At the rev-vdW-DF2 level, the band of the antisymmetric deformation of CH3 bonded to Si (6 modes per cell) at the reacting site after the step O-H* + SiMe3(NMe2) → O-SiMe3* + HNMe2 on low-cristobalite SiO2(101) (single-silanol coverage: 4.9 nm⁻²) (cell area 1.6 nm²) (remark: not checked against measurements; the product may have lower forms) shows an infrared intensity (per cell, field normal to the surface) of 8.2 km/mol.